Simulation summary

cubic La-Cu-In compound La2CuIn [Fm-3m]
functional: DFT-r2SCAN
colour CIELAB (L*): 80
colour CIELAB (a*): -6
colour CIELAB (b*): 4
colour CIELAB (C*): 7

orthorhombic La-Ni-Al compound La12Ni5Al [Immm]
functional: DFT-r2SCAN
states at the Fermi level: 0.88 per eV per atom

orthorhombic ordered RbK0.5Li0.5Te [Ibam]
functional: DFT-HSE06
calculated least direct gap: 2.88 eV
calculated band gap with spin-orbit coupling: 2.64 eV
calculated least direct gap with spin-orbit coupling: 2.64 eV

orthorhombic BCV2 [Cmcm]
functional: DFT-r2SCAN
permittivity at 633 nm (ε1): -1.9
permittivity at 633 nm (ε2): 23

monoclinic La-Pt-Zn compound La3Pt4Zn2 [C2/m]
functional: DFT-r2SCAN
field gradient Vzz (Zn): 5.28 ×10²¹ V/m²
field gradient's asymmetry (Zn): 0.47
quadrupole coupling size (Zn): 15.6 MHz
highest NQR line (Zn): 4.50 MHz

trigonal Br2O2Rb2 [P-3m1]
functional: r²SCAN+rVV10
mean Bader charge (Rb): 0.85 e
mean Bader charge (Br): -0.81 e
mean Bader charge (O): -0.04 e

C28H20N2 [P-1]
functional: r²SCAN + spin-orbit coupling
valence spin splitting: 0.00 meV
valence spin splitting coefficient α: 0.00 eV Å
conduction spin splitting: 0.00 meV
conduction spin splitting coefficient α: 0.00 eV Å

rhombohedral Sc-Mn-Fe compound Sc2Mn2Fe15 [R-3m]
functional: DFT-r2SCAN
magnetisation: 2.02 T
spin polarisation at Fermi level: -59 %